First-principles data

Na$_2$ZnSiO$_4$ (space group Pc) | r2SCAN (remark: signs depend on the cell's orientation) | piezoelectric stress coefficient e$_{31}$ 0.05 C/m² | piezoelectric stress coefficient e$_{32}$ -0.01 C/m² | piezoelectric stress coefficient e$_{33}$ -0.01 C/m² | piezoelectric stress coefficient e$_{35}$ 0.33 C/m²
Ba$_3$Sc$_2$F$_{12}$ (space group P4/mbm), p-type carriers | r²SCAN + spin-orbit coupling (remark: The holes are so heavy that they may hop rather than move in bands, which the calculation assumes) | thermoelectric power at 900 K and a carrier density of 1e+18 cm⁻³ 854 μV K⁻¹ | thermoelectric power at 900 K and a carrier density of 1e+19 cm⁻³ 656 μV K⁻¹ | thermoelectric power at 900 K and a carrier density of 1e+20 cm⁻³ 458 μV K⁻¹ | thermoelectric power at 900 K and a carrier density of 1e+21 cm⁻³ 262 μV K⁻¹
BeSiAsP (space group Cc) | HSE06 + spin-orbit coupling | intrinsic conductivity per unit relaxation time (σ/τ) at T = 900 K 0.00036 ×10¹⁸ per Ω m s
SrAg$_6$F$_8$ (space group R-3), CB electrons | HSE06 + spin-orbit coupling | (PF/τ)_max (300 K) 3.3 ×10¹⁰ W/(m K² s) | (PF/τ)_max (600 K) 9.0 ×10¹⁰ W/(m K² s) | (PF/τ)_max (900 K) 16 ×10¹⁰ W/(m K² s)
tetragonal CaFeAsF | r2SCAN | mean atomic volume 16.4 Å³/atom
Ca$_4$Al$_2$Si$_2$O$_{11}$ (space group C2) | r2SCAN (remark: signs depend on the cell's orientation) | piezoelectric stress coefficient e$_{14}$ 0.06 C/m² | piezoelectric stress coefficient e$_{16}$ 0.37 C/m² | piezoelectric stress coefficient e$_{21}$ 0.29 C/m² | piezoelectric stress coefficient e$_{22}$ -0.04 C/m² | piezoelectric stress coefficient e$_{23}$ -0.21 C/m² | piezoelectric stress coefficient e$_{25}$ -0.02 C/m²
AgAlSeS (space group I2$_1$2$_1$2$_1$) | r2SCAN | powder d$_{eff}$ 5.65 pm/V | max. d$_{SHG}$ (all polarizations parallel) 7.73 pm/V | Miller's rule coefficient Δ 0.055 pm/V
hexagonal PdTe | PBEsol + spin-orbit coupling | high-energy cut-off of the phonon spectrum 24 meV
WSe2 (space group P63mc), at 300 K | r²SCAN+rVV10 | frequency at 50% cumulative lattice thermal conductivity for 100 nm grains 79 cm^-1 | frequency at 90% cumulative lattice thermal conductivity for 100 nm grains 120 cm^-1
Nd$_3$BeCrS$_7$ (space group P6$_3$) | r²SCAN and HSE06 | maximum thickness-shear-mode (TSM) coupling coefficient k² 4.2 % | maximum e$_{31}$,f of a clamped film 0.55 C/m² | highest piezoelectric harvester figure of merit 2.3 GPa
CaMoN$_3$ (space group C2/m), CB electrons | r²SCAN + spin-orbit coupling (remark: The undoped crystal's own electrons and holes change the coefficient by 10 μV/K or more up to 10¹⁹ per cm³ at 900 K, and the second set's often at heavier doping and lower temperature too. Those values hang on the gap, and on giving electrons and holes the same relaxation time. r2SCAN usually makes a gap too narrow. HSE06 gives these bands a gap of 1.73 eV) | thermoelectric power at room temperature and a carrier density of 1e+18 cm⁻³ -740 μV K⁻¹ | thermoelectric power at room temperature and a carrier density of 1e+19 cm⁻³ -542 μV K⁻¹ | thermoelectric power at room temperature and a carrier density of 1e+20 cm⁻³ -348 μV K⁻¹ | thermoelectric power at room temperature and a carrier density of 1e+21 cm⁻³ -171 μV K⁻¹
Cd$_4$ZnO$_5$ (space group R3m) | HSE06 + spin-orbit coupling | intrinsic carrier conc. (T = 600 K) 1.4e+15 per cm³ | intrinsic carrier conc. (T = 900 K) 8.8e+16 per cm³